## (112) Sc2Au4ZnAl surface (No. 123)
r2SCAN results
work function Φ: 4.08 eV

## (11-20) TiMnRu2Si2 surface (No. 164), treated as non-magnetic
PBEsol results
work function Φ: 4.71 eV

## TiTa2Co9 (P-3m1), (10-10) surface
r2SCAN results
work function Φ: 4.43 eV

## (201) NiGa surface (No. 198), treated as non-magnetic
r2SCAN results
work function Φ: 4.69 eV

## (001) Cu2AuSn surface (No. 59)
PBEsol results
work function Φ: 4.48 eV

## (201) MnFeSi2 surface (No. 4)
r2SCAN results
work function Φ: 4.72 eV

## (001) Fe9Si surface (No. 123)
r2SCAN results
work function Φ: 4.94 eV

## NiPd5P (P4/mmm), (101) surface
r2SCAN results
work function Φ: 4.53 eV

## Sc2Fe (P-1), (20-1) surface
r2SCAN results
work function Φ: 3.00 eV

## (112) Co2Pd4P surface (No. 123)
r2SCAN results
work function Φ: 4.85 eV

## Hf2TiN (Immm), (001) surface
r2SCAN results
work function Φ: 3.42 eV

## (101) Hf10MnSb5 surface (No. 97)
r2SCAN results
work function Φ: 3.60 eV

## (10-14) MnCo2Ga5 surface (No. 166)
r2SCAN results
work function Φ: 4.29 eV

## (2-1-12) Mg2V3Mo6N12 surface (No. 162)
PBEsol results
work function Φ: 4.43 eV

## (010) Nb2V4InSn surface (No. 59)
r2SCAN results
work function Φ: 3.96 eV

## (021) YCoC surface (No. 63)
r2SCAN results
work function Φ: 3.80 eV